First-principles data

Task: estimate the PBEsol result for tetragonal PdNi2Ti (No. 123).
Answer: frequency of the lowest Γ-point optical mode (negative values denote imaginary frequencies) 157.6 cm-1

Task: estimate the MACE-MPA-0 (machine-learned potential) result for orthorhombic CoRu5W2 (No. 38).
Answer: frequency of the lowest Γ-point optical mode (negative values denote imaginary frequencies) 87.17 cm-1

Task: estimate the PET-OMAD-S (machine-learned potential) result for orthorhombic YMg3Te4 (No. 65).
Answer: frequency of the lowest Γ-point optical mode (negative values denote imaginary frequencies) 43.75 cm-1

Task: estimate the rev-vdW-DF2 result for rhombohedral Pd3Se2 (No. 155).
Answer: frequency of the lowest Γ-point optical mode (negative values denote imaginary frequencies) 115.0 cm-1

Task: estimate the PBEsol result for monoclinic ZnCdMg2O4 (No. 6).
Answer: frequency of the lowest Γ-point optical mode (negative values denote imaginary frequencies) 72.27 cm-1, mean electronic dielectric constant ε_∞ 4.062 and static refractive index n(0) averaged over directions 2.015

Q: What does rigid-ion Morse (force field) give for tetragonal Sn2SrBa2O7 (No. 139)?
A: The frequency of the lowest Γ-point optical mode (negative values denote imaginary frequencies) is 62.84 cm-1.

Task: estimate the PET-OMat-S (machine-learned potential) result for orthorhombic CoYLa (No. 71).
Answer: frequency of the lowest Γ-point optical mode (negative values denote imaginary frequencies) 38.49 cm-1

Task: estimate the PET-MAD-S 1.6 (machine-learned potential) result for monoclinic In3Au2Sc2 (No. 12).
Answer: frequency of the lowest Γ-point optical mode (negative values denote imaginary frequencies) 49.20 cm-1

Task: estimate the GFN1-xTB (tight binding) result for Pb6CdSe7 (I4/mmm).
Answer: frequency of the lowest Γ-point optical mode (negative values denote imaginary frequencies) 14.37 cm-1

Task: estimate the PBEsol result for tetragonal Mo8Nb (No. 139).
Answer: frequency of the lowest Γ-point optical mode (negative values denote imaginary frequencies) 145.5 cm-1

Task: estimate the PET-OMat-S (machine-learned potential) result for Cu2ZnHfS4 (I-4).
Answer: frequency of the lowest Γ-point optical mode (negative values denote imaginary frequencies) 64.04 cm-1

Q: What does MACE-MPA-0 (machine-learned potential) give for orthorhombic Ru2CrY2 (No. 71) (remark: doubtful: it relaxed to a cell whose proportions differ from the given one's by over 8%)?
A: The frequency of the lowest Γ-point optical mode (negative values denote imaginary frequencies) is 55.27 cm-1.

Task: estimate the PET-OMat-S (machine-learned potential) result for orthorhombic Zn2PtCa2 (No. 71).
Answer: frequency of the lowest Γ-point optical mode (negative values denote imaginary frequencies) 55.43 cm-1

Task: estimate the MACE-MPA-0 (machine-learned potential) result for NbMoGa6 (P4/mmm).
Answer: frequency of the lowest Γ-point optical mode (negative values denote imaginary frequencies) 78.13 cm-1

Task: estimate the r²SCAN result for Pt4In3Tl (Fmmm).
Answer: frequency of the lowest Γ-point optical mode (negative values denote imaginary frequencies) 23.40 cm-1

Task: estimate the EAM (force field) result for trigonal Ni2Fe3 (No. 164).
Answer: frequency of the lowest Γ-point optical mode (negative values denote imaginary frequencies) 125.0 cm-1

Q: What does PET-OMat-S (machine-learned potential) give for monoclinic Ga3Sc5N8 (No. 10)?
A: The frequency of the lowest Γ-point optical mode (negative values denote imaginary frequencies) is 101.6 cm-1.

Task: estimate the MACE-MPA-0 (machine-learned potential) result for orthorhombic Al3Ir2PtCo2 (No. 25).
Answer: frequency of the lowest Γ-point optical mode (negative values denote imaginary frequencies) -36.69 cm-1

Q: What does PET-OMat-S (machine-learned potential) give for rhombohedral In4CuSb4S (No. 160)?
A: The frequency of the lowest Γ-point optical mode (negative values denote imaginary frequencies) is -101.0 cm-1.

Task: estimate the PET-OMat-S (machine-learned potential) result for triclinic Cd2GeSiAs4 (No. 1).
Answer: frequency of the lowest Γ-point optical mode (negative values denote imaginary frequencies) 25.30 cm-1

Task: estimate the PET-OMat-S (machine-learned potential) result for hexagonal GaInLu4N2 (No. 187).
Answer: frequency of the lowest Γ-point optical mode (negative values denote imaginary frequencies) 39.78 cm-1

Q: What does PBEsol give for rhombohedral Bi2Sn2Mg (No. 166)?
A: The frequency of the lowest Γ-point optical mode (negative values denote imaginary frequencies) is 51.09 cm-1.

Q: What does SevenNet-0 (machine-learned potential) give for tetragonal Ti5Co4Ta (No. 123) (remark: doubtful: it relaxed to a cell whose proportions differ from the given one's by over 8%)?
A: The frequency of the lowest Γ-point optical mode (negative values denote imaginary frequencies) is 45.93 cm-1.

Task: estimate the PET-MAD-S 1.6+D3(BJ) (machine-learned potential) result for tetragonal Hg2ZnMgTe4 (No. 121).
Answer: frequency of the lowest Γ-point optical mode (negative values denote imaginary frequencies) 35.32 cm-1